Simulation summary

PBEsol+SOC gives C₁₆H₂₈CuN₂O₂ [No. 15] (-0.75% biaxial strain parallel to (100)) a magnetization M of 0.0 Bohr magnetons per atom.
HSE06 predicts that NiCa₃N₃ [No. 63] has a magnetization M of 0.1 Bohr magnetons per atom.
MS-PBEl gives NiFeF₆ [No. 148] a magnetization M of 0.8 Bohr magnetons per atom.
r2SCAN gives InFe₆Ge [No. 123] a magnetization M of 1.9 Bohr magnetons per atom.
LDA gives Co3Ni4 [C2/m] a magnetization M of 1.1 Bohr magnetons per atom.
r2SCAN predicts that Cu₅CoPt₄ [No. 12] has a magnetization M of 0.3 Bohr magnetons per atom.
BEEF-vdW predicts that CuCoCa₂O₄ [No. 71] (Immm-ordered, unlike-pair fraction 100%) has a magnetization M of 0.4 Bohr magnetons per atom.
LDA+SOC gives GaMn₂Nb [No. 225] (ferromagnetic (110) planes stacked antiferromagnetically) a magnetization M of 0.0 Bohr magnetons per atom.
r2SCAN predicts that V₃TiO₈ [No. 6] (strained +1.2% in shear between [100] and [010]) has a magnetization M of 0.2 Bohr magnetons per atom.
PBEsol predicts that Fe₉Hf₂Sc [No. 166] (-3% uniaxial strain parallel to [0001]) has a magnetization M of 1.0 Bohr magnetons per atom.
r2SCAN gives MnNi₂ [No. 164] (remark: not the ground state) a magnetization M of 1.7 Bohr magnetons per atom.
r2SCAN predicts that PuCaO₄ [No. 166] has a magnetization M of 0.3 Bohr magnetons per atom.
optPBE-vdW predicts that MnPbBa₂O₆ [No. 164] (parallel magnetic moments) has a magnetization M of 0.3 Bohr magnetons per atom.
r2SCAN gives Heusler FeCo₂Si (strained +5.4% in shear between [001] and [110]) a magnetization M of 1.5 Bohr magnetons per atom. In experiments on unstrained FeCo2Si (L2_1 Heusler, Fm-3m), the saturation moment per atom is 1.5 μB.
HSE06 gives Cu3FeSe2S2 [Cmm2] a magnetization M of 0.4 Bohr magnetons per atom.
LDA gives AgCo₆Ni [No. 123] a magnetization M of 1.3 Bohr magnetons per atom.
r2SCAN+SOC predicts that U2NiZnSn2 [P-6m2] has a magnetization M of 0.9 Bohr magnetons per atom.
r2SCAN predicts that Cu2MnGeSe4 [I-42m] has a magnetization M of 0.6 Bohr magnetons per atom.
r2SCAN+rVV10 gives H4MnAs3NS6 [R3] (+1.5% biaxial strain in the (0001) plane) a magnetization M of 0.3 Bohr magnetons per atom.
mBEEF gives AlVF₅ [No. 71] a magnetization M of 0.4 Bohr magnetons per atom.
v2-sregTM predicts that TaCr2Ga [P4/mmm] has a magnetization M of 0.8 Bohr magnetons per atom.
PBEsol+SOC predicts that L12 PtFe₃ [No. 221] (UUD spin structure) has a magnetization M of 0.9 Bohr magnetons per atom. When PtFe3 (Cu3Au (L1_2) type, ordered, Pm-3m) is measured, the saturation moment per atom is 2.2 μB (extrapolated to 0 K, magnetization).
PBEsol predicts that MoNi7 [Fm-3m] has a magnetization M of 0.2 Bohr magnetons per atom.
BLYP predicts that CrCu3 [Pm-3m] (on the lattice of CrIr3) has a magnetization M of 1.1 Bohr magnetons per atom.